DFT-r2SCAN predicts that Ge13C (No. 119) (+2% (001) biaxial strain) has a DOS near E_F (about ±0.4 eV) of 0.086 states/eV per atom, an E(ε) − E(0) of 7.558 meV per atom and a mean in-plane stress σ_∥ (positive = tensile) of 2.764 GPa.